DFT results

B2GP-PLYP-D3(BJ)//ωB97X-D3(BJ) run on gas-phase dissociation (CH2SiH2)3 → C3H11Si3 (SMILES [CH]1[SiH2]C[SiH2]C[SiH2]1) + H, parent molecule: 1,3,5-trisilacyclohexane (remark: not checked against measurements) finished: bond dissociation energy at 0 K = 4.12 eV
HSE06-D3(BJ)//r2SCAN+rVV10 run on germanium (100) surface, 2×1 dimer reconstruction, with one hydrogen atom on each dimer atom, reaction Ge-H* + Ge2H6 → Ge-GeH2(GeH3)* + H2, 1.28 nm² periodic slab model (remark: r2SCAN+rVV10 missed its lab check on barriers; a lower path may exist) finished: activation barrier (from the adsorbed state) = 1.77 eV, transition-state energy (relative to the separated reactants) = 1.19 eV
r2SCAN ΔSCF on r2SCAN+rVV10 geometries run on bare CoSi2(111), ending in a Si-Co-Si trilayer, surface Co atom (bonded to 7 Si, and to S of the adsorbate; 0.6 Å below the adsorbate-free surface's top heavy atom) beside intact adsorbed SO2, coverage 0.91 per nm² (remark: its lab check passed, but had no case like this; its calibration, in a metal, may not carry over) finished: core-level Co 2p3/2 binding energy (from the Fermi level, calibrated to one measured line) = 778.69 eV
rev-vdW-DF2 run on Al(CH₂CHCH₂)I₂ adsorbed on RhAl(110) exposing both Al and Rh atoms (remark: this method missed its lab check; some starts fell apart, so it may be short-lived) finished: adsorption energy (negative if bound) = -3.51 eV, formation energy (against Al(s), CH4(g), HI(g) and H2(g)) = -2.05 eV
r2SCAN with HSE06 band edges run on trigonal LN, P at the Nb position (remark: the host's gap is unsure; the carriers probably lie mostly on the host's atoms) finished: transition level above valence band (+4/+2) = 1.61 eV, transition level below conduction band (+4/+2) = 3.42 eV, transition level above valence band (+2/0) = 1.75 eV, transition level below conduction band (+2/0) = 3.28 eV
binary-encounter-Bethe (BEB) theory on Hartree-Fock orbitals with an ωB97M-V threshold run on gaseous InMe3(NCMe), name: (acetonitrile)trimethylindium (remark: not checked against measurements) finished: total electron-impact ionization cross section at 70 eV = 20.1 Å², total electron-impact ionization cross section at 100 eV = 19.6 Å², total electron-impact ionization cross section at 200 eV = 15.6 Å², total electron-impact ionization cross section at 500 eV = 9.29 Å², total electron-impact ionization cross section at 1000 eV = 5.67 Å²
r2SCAN+rVV10 run on t-phase Hf₀.₅Zr₀.₅O₂ (space group P42/nmc) with 12.5 cation% Ce, epitaxially strained to the (001) plane of the polar phase at 0% biaxial strain, in its own lowest-energy orientation, single Hf₁₄Zr₁₄Ce₄O₆₄ SQS finished: mean Born effective charge of Ce = 5.41 e, mean Born effective charge of Hf = 5.36 e, mean Born effective charge of Zr = 5.45 e, mean Born effective charge of O = -2.70 e
ωB97M-V//ωB97X-D3(BJ) run on gaseous GaMe(PH3), name: methyl(phosphine)gallium finished: ground-state spin multiplicity = 1
B2GP-PLYP-D3(BJ)//ωB97X-D3(BJ) run on gaseous VO(OH)2⁻, triplet, anion of: dihydroxooxovanadium (remark: the singlet is spin-contaminated, so the true gap may differ much) finished: electronic energy of the singlet relative to the triplet = 0.27 eV
r2SCAN+rVV10 run on adsorbate-free Mo (110) facet, C atom (bonded to O and W, and to 3 Mo of the surface; C-O 1.26 Å, C-W 2.23 Å, C-surface Mo 2.08 to 2.60 Å) of intact adsorbed W(CO)6, areal coverage of 0.89 per square nanometer (remark: partly dissociated, with a bond stretched by over 18%) finished: height above the adsorbate-free surface's top heavy atom = 1.7 Å
r2SCAN+rVV10//rev-vdW-DF2 run on CH₂CCH₂* + O* → CH₂CCH* + OH* on Ru(101̄1) (remark: not checked against measurements) finished: reaction energy (each species adsorbed separately) = 0.04 eV
ωB97M-V//r2SCAN+rVV10 run on RuO₄(ads) on surface-fluorinated wurtzite-structure ZnO(101̄0) with 11.9 F per 100 Å², 0.75 intact molecules per nm² (remark: not checked against measurements; the surface is metastable, as it has a lower form) finished: adsorption energy (negative if bound) = -0.39 eV
HSE06 + Boltzmann transport with a constant mean free path run on Heusler AlHfPd₂ in Fm3̄m, r2SCAN-relaxed structure (remark: the same calculation in r2SCAN missed its lab check; the lattice has imaginary phonons at 295 K in one or more functionals) finished: apparent carrier density from the size of the mean Hall coefficient at 295 K = 64.6 ×10²² cm⁻³, Hall mobility at 295 K per nm of mean free path = 0.0829 cm²/(V s)
r2SCAN+rVV10//rev-vdW-DF2 run on solid Mn(CO)5Cl, molecular crystal, space group Pnma, 4 formula units per primitive cell (remark: the same calculation in rev-vdW-DF2 missed its lab check on differences between like compounds) finished: static sublimation energy (no vibrations) = 95.7 kJ/mol, sublimation enthalpy at 298 K = 90.7 kJ/mol
ωB97M-V/SMD//B3LYP-D4 run on P–O bond rupture on acid hydrolysis of PH(O)(OCH₂CH₃)-OCH₂CH₃ with H₃O⁺ in aqueous medium, plus 3 explicit H2O, etchant conc. 1 M, proceeding directly with no adduct on a path other than the lowest found (remark: this method missed its lab check; a structure keeps a stray imaginary mode; probably too high, as the hydronium must stay beside the bond) finished: Gibbs energy barrier at 25 °C (largest rise from the reactants or any minimum reached first) = 125.8 kJ/mol
r2SCAN+rVV10 run on O adsorbed on free-standing single-layer GaSe (remark: the same atoms are lower as another defect; not checked against measurements) finished: binding energy of the free neutral atom to the sheet (positive if bound) = 2.98 eV